Within SG4, Cs$_{2}$TaOBr$_{5}$ (space group I4mm, tetragonal) (under 6 GPa) is found to have an average volume per atom of 26 Å³/atom.